r2SCAN meta-GGA predicts that Ca₂ZnPN (space group P2₁/m, No. 11) has a conduction-band effective mass along b of 0.76 m_0, an electron effective mass at 19° from the normal to the bc plane of 0.90 m_0 and a conduction-band effective mass at 19° from the c axis of 1.4 m_0. r²SCAN+U gives ZnCr₂TiO₆ (space group R3, No. 146) an in-plane (ab) electron effective mass of 5.4 m_0 and a conduction-band effective mass along c of 3.0 m_0. r²SCAN+rVV10 predicts that Gd₂SnAt₂ (space group P3̄m1, No. 164) has an in-plane (ab) electron effective mass of 0.29 m_0 and a conduction-band effective mass along c of 1.2 m_0. r²SCAN+rVV10 predicts that Rb₂CuAuS₂ (space group C2/m, No. 12) has a conduction-band effective mass at 5° from the c axis of 0.15 m_0, a conduction-band effective mass along b of 1.1 m_0 and an electron effective mass at 5° from the normal to the bc plane of 1.8 m_0. r2SCAN meta-GGA predicts that ZnSe₃O₉ (space group Cc, No. 9) has an effective mass of electrons at an angle of 2° to [101̄] of 1.1 m_0, an effective mass of electrons at an angle of 6° to [101] of 2.6 m_0 and a conduction-band effective mass along b of 3.3 m_0. r2SCAN meta-GGA gives LiDyZrS₄ (space group Imma, No. 74) a conduction-band effective mass along a of 0.33 m_0, a conduction-band effective mass along b of 0.67 m_0 and a conduction-band effective mass along c of 1.1 m_0. r²SCAN+rVV10 predicts that RbKRuCl₆ (space group P312, No. 149) has an in-plane (ab) electron effective mass of 18 m_0. r²SCAN+rVV10 predicts that RbK2LiCl4 (space group Cmcm) has a conduction-band effective mass along a of 0.46 m_0, a conduction-band effective mass along c of 0.47 m_0 and a conduction-band effective mass along b of 0.47 m_0. r2SCAN meta-GGA gives MnSc2HfS6 (space group R3) an in-plane (ab) electron effective mass of 1.6 m_0 and a conduction-band effective mass along c of 3.5 m_0. r²SCAN+rVV10 gives KMgInCl₄ (space group P2₁/m, No. 11) a conduction-band effective mass at 5° from the c axis of 0.90 m_0, a conduction-band effective mass along b of 0.92 m_0 and an electron effective mass at 5° from the normal to the bc plane of 1.1 m_0. r²SCAN+U+rVV10 predicts that K₂MnSnBr₆ (space group R3̄, No. 148) has an in-plane (ab) electron effective mass of 0.87 m_0 and a conduction-band effective mass along c of 0.86 m_0. r2SCAN meta-GGA predicts that hexagonal GdInO₃ has an in-plane (ab) electron effective mass of 0.39 m_0 and a conduction-band effective mass along c of 0.42 m_0.